With r²SCAN+rVV10, we obtain for brannerite CdV2O6 (10-1) an ionization potential of 7.40 eV.

With r2SCAN, we obtain for Ba5Zn5In in P-6m2, No. 187 a bulk modulus of 25 GPa.

Calculations on Ag2CuPSe4 in I-4, No. 82 with r2SCAN yield a density of 5.58 g/cm³, an energy above competing phases of 12 meV/atom and a cohesive energy of 3.06 eV/atom.

With G0W0@r²SCAN, we obtain for SiS2 in P21/c, No. 14 a calculated excess of the least direct gap over the band gap by G0W0, before the exciton of 0.22 eV.